r2SCAN+rVV10 predicts that an isolated slab with 8 metal-atom layers built from bulk ferroelectric Pca21 Hf0.5Zr0.5O2 in the (101) orientation (1 NH3 adsorbed for every 37 Å² of each face, alternately stacked Hf and Zr planes, polar direction parallel to c) (remark: not checked against measurements; it may have no barrier to the lower form; only metastable) has an average bond length in cation layer 7 from the positive polar surface of 2.117 Å and an average bond length in cation layer 8 from the positive polar surface of 2.095 Å.